{"compound": "WS2", "space_group": "No. 194", "system": "+3% uniaxial deformation along [11-20], cell otherwise fixed", "method": "PBE0", "remark": "doubtful: it includes the strain energy of another functional's geometry", "energy relative to the unstrained cell [meV/atom]": 12.22}
{"compound": "C49 ZrSi2", "system": "(001) plane strained biaxially by +1%", "method": "SevenNet-l3i5 (machine-learned potential)", "energy relative to the unstrained cell [meV/atom]": 2.070, "mean in-plane stress, positive in tension [GPa]": 1.939}
{"compound": "Ti2SrBaO6", "space_group": "No. 160", "system": "(0001) plane strained biaxially by -2%", "method": "GGA-PBE", "energy relative to the unstrained cell [meV/atom]": 10.70, "mean in-plane stress, positive in tension [GPa]": -6.763}
{"compound": "BiNb6Sb", "space_group": "No. 200", "system": "(001) plane strained biaxially by -0.5%", "method": "GGA-PBEsol", "energy relative to the unstrained cell [meV/atom]": 1.141, "mean in-plane stress, positive in tension [GPa]": -1.883}
{"compound": "CoNiSi4", "space_group": "R-3m", "system": "+1.5% uniaxial strain along [0001]", "method": "GFN1-xTB (tight binding)", "energy relative to the unstrained cell [meV/atom]": 1.297, "uniaxial stress, positive in tension [GPa]": 1.789}
{"compound": "Zr2TiHfS8", "space_group": "No. 21", "system": "(100) plane strained biaxially by +3%", "method": "GFN1-xTB (tight binding)", "energy relative to the unstrained cell [meV/atom]": 6.976, "mean in-plane stress, positive in tension [GPa]": 1.591}
{"compound": "ZrSi2O6", "space_group": "No. 21", "system": "(001) plane strained biaxially by +3%", "method": "rigid-ion Morse (force field)", "energy relative to the unstrained cell [meV/atom]": 8.141, "mean in-plane stress, positive in tension [GPa]": 2.455}
{"compound": "Ca2LaCP", "space_group": "P4mm", "system": "-0.75% biaxial strain in the (001) plane", "method": "r²SCAN", "energy relative to the unstrained cell [meV/atom]": 0.807, "mean in-plane stress, positive in tension [GPa]": -0.653}